{"formula": "MgCoO2", "sg": "P3m1", "xc": "PET-OMat-S (machine-learned potential)", "bulk modulus B [GPa]": 120}
{"formula": "SnSi3Ge4", "sg": "Amm2", "case": "+2.4% biaxial strain in the (010) plane", "xc": "PBE", "lattice parameter along the a axis [angstrom]": 4.164, "length of lattice vector b [angstrom]": 8.063, "unit-cell parameter c [angstrom]": 11.81, "density [g/cm3]": 4.133, "mean NN distance [angstrom]": 2.477, "min. Sn–1NN distance [angstrom]": 2.621}
{"formula": "trigonal Sc2Ge2Te5", "sg": "P-3m1, no. 164", "case": "-1.5% uniaxial strain along [1-100]", "xc": "rev-vdW-DF2", "strain energy per atom [meV per atom]": 1.407, "axial stress under uniaxial loading (tensile positive) [GPa]": -1.038}
{"formula": "orthorhombic ordered Si0.5Ge0.5", "sg": "Imm2, no. 44", "case": "+1.6% uniaxial strain along [100]", "xc": "PBEsol", "maximum first-shell Ge–neighbour separation r_max [angstrom]": 2.450, "mean strain normal to the load axis [%]": -0.329}